At the hybrid DFT (HSE06) level, MgBe4SSe4 (#160) shows a calculated energy gap of 3.05 eV.
According to vdW-DF2, Li3GaH6 (C2/m) has an effective mass of electrons of 0.50 mₑ.